We ran r²SCAN on CsCl-type RuSi in Pm-3m and found that its DOS within ~0.2 eV of E$_F$ is 0.134 states/eV per atom.